SevenNet-l3i5 (machine-learned potential) run on BiSbOSe2 in #36 (remark: doubtful: the cell and its end members may not have kept one structure) finished: energy relative to the composition-weighted average of Bi2OSe2 and Sb2OSe2 in their Cmc21 forms = 14.55 meV per atom